| Crystal | Space group | Case | Method | Result |
|---|---|---|---|---|
| TaCu2Al5 | I4/mmm | at 6 GPa | WC | density of electronic states g(E) within roughly 0.2 eV on either side of the Fermi level 0.368 states/eV per atom |
| trigonal RuAl4Ni5 | P3m1 | - | GGA-PBEsol | density of electronic states g(E) within roughly 0.2 eV on either side of the Fermi level 1.093 states/eV per atom; spin polarisation near the Fermi level -39.95 %; maximum atom-resolved spin moment 0.654 μ_B |
| cubic Ru3As | Pm-3n | - | HISS | density of electronic states g(E) within roughly 0.2 eV on either side of the Fermi level 0.827 states/eV per atom |
| TiMoN | I41md | +2% uniaxial strain along [110], other dimensions held | GGA-PBEsol | density of electronic states g(E) within roughly 0.2 eV on either side of the Fermi level 0.878 states/eV per atom; strain energy per atom 5.893 meV per atom; σ (uniaxial, tension positive) 7.939 GPa |
| monoclinic Ca3MgSi6 | Pm | - | GGA-PBEsol | density of electronic states g(E) within roughly 0.2 eV on either side of the Fermi level 0.199 states/eV per atom |
| rhombohedral Zr2Ti2CN3 | R3m | - | GGA-PBEsol | density of electronic states g(E) within roughly 0.2 eV on either side of the Fermi level 0.341 states/eV per atom |
| trigonal Y2ZrC3 | P-3m1 | in the Y2ZrN3 lattice | optB86b-vdW | density of electronic states g(E) within roughly 0.2 eV on either side of the Fermi level 0.573 states/eV per atom |
| monoclinic Pt2Cu3Au3 | P2/m | - | SCAN | density of electronic states g(E) within roughly 0.2 eV on either side of the Fermi level 0.378 states/eV per atom |